DFT (r2SCAN) gives a (10-10)-oriented surface of Sn2Ag2Mg2Sr (space group R-3m, No. 166) (6.8 Å film) a density of states within about 0.2 eV of the Fermi level of 0.464 states/eV per atom.
hybrid DFT (HSE06) gives a (100)-oriented surface of Ga2Au8Sc (space group P-1, No. 2) (9.9 Å film) a computed band gap of 0.00 eV.